Calculated properties

| compound | symmetry | system | theory | cell volume per atom [A^3/atom] |
|---|---|---|---|---|
| Pt5 Ta1 | Cmmm, No. 65 | under 4 GPa | EAM (force field) | 15.3 |
| C2 Hf3 N2 Nb1 | P-6m2, No. 187 | - | r2SCAN+rVV10 | 11.7 |